LDA gives the (010) surface plane of AgBi2O3F (P21/m) (3.5 Å film) an E_vac − E_CBM of 2.83 eV. PBEsol gives the (010) surface plane of Mg2GeSiN4 (Pmn21) (11.4 Å film) an E_vac − E_CBM of 2.49 eV. r2SCAN predicts that a 2D form of CaTlTeI (R3m) (2 layers) (remark: doubtful) has an E_vac − E_CBM of 5.20 eV. HSE12 gives the (100) surface plane of In2STe2 (Imm2) (4.4 Å film) an E_vac − E_CBM of 3.44 eV. HSE06 predicts that a (100)-cut slab of RbIn4I5 (about 11 Å thick ({310} on the underlying cubic axes)) has an E_vac − E_CBM of 2.41 eV. LDA predicts that a sheet of Mg2Al2S2Se3 (P-3m1) (1 layer) has an E_vac − E_CBM of 3.29 eV. r²SCAN+rVV10 gives a sheet of CrAlSe3 (Cmc21) (1 layer) an E_vac − E_CBM of 5.08 eV. r²SCAN+rVV10 predicts that a 2D form of SnGeSeTe (Pm) (1 layer) (remark: doubtful) has an E_vac − E_CBM of 3.37 eV. PBEsol predicts that the (100) surface plane of Sr2TeH2 (I4/mmm) (8.2 Å film) has an E_vac − E_CBM of 1.81 eV. HSE06 predicts that a neutral S-on-Mo antisite defect (SMo) in a sheet of ordered W0.5Mo0.5S2 (24-atom cell) has an E_vac − E_CBM of 4.87 eV. LDA gives a (110)-cut slab of ordered GaP0.5As0.5 (about 10 Å thick, with Sb for the outermost As) an E_vac − E_CBM of 4.32 eV. r2SCAN predicts that the (100) surface plane of Pb4CdS5 (Immm) (8.2 Å film) (remark: doubtful: the cells may differ in a second way, such as a distortion that only some of them made, so their differences needn't come from the stated change) has an E_vac − E_CBM of 3.23 eV. HSE06 gives the (010) surface plane of CsPdBr3 (C2/m) (16.1 Å film) an E_vac − E_CBM of 4.34 eV. BEEF-vdW predicts that the (100) surface plane of cerium disulfide (P4/nmm) (4.0 Å film) has an E_vac − E_CBM of 5.94 eV. PBEsol gives the (001) surface plane of magnesium orthosilicate (Fddd) (10.8 Å film) an E_vac − E_CBM of 3.46 eV. PBEsol predicts that the (110) surface plane of cubic magnesium peroxide (6.8 Å film) has an E_vac − E_CBM of 2.67 eV. HSE12 predicts that the (11-20) surface plane of K4ZnSb2 (R-3m) (8.9 Å film) has an E_vac − E_CBM of 2.38 eV. r²SCAN+rVV10 gives a 2D form of ScInSnF6 (P3) (1 layer) (remark: doubtful) an E_vac − E_CBM of 3.10 eV. PBEsol gives the (100) surface plane of Cs4TeHI (I4mm) (8.5 Å film) an E_vac − E_CBM of 1.77 eV. r²SCAN+rVV10 gives the (11-20) surface of BaGeOsO6 (P312) (7.7 Å film) an E_vac − E_CBM of 4.82 eV. HISS predicts that the (001) surface plane of lithium oxide (P42/mnm) (18.4 Å film) has an E_vac − E_CBM of 1.22 eV. LDA predicts that a 2D form of Hf2TiS5Se (Cm) (3 layers) has an E_vac − E_CBM of 5.79 eV. PBEsol predicts that the (010) surface plane of calcium zirconate (Cmcm) (20.7 Å film) has an E_vac − E_CBM of 1.27 eV. HSE12+SOC predicts that the (010) surface of BiSO3F (P21/m) (14.2 Å film) has an E_vac − E_CBM of 3.75 eV.